Within DFT (PBE), the point defect P_S (site 2 of 2) in BiNb2SbS4 (No. 164) (1 of 16 replaced) is found to have an a-axis length of 3.387 Å, a lattice parameter c of 17.45 Å, an average bond length at the dopant site (3 nearest neighbors) of 2.489 Å and a relative change in volume per atom of 0.123 %.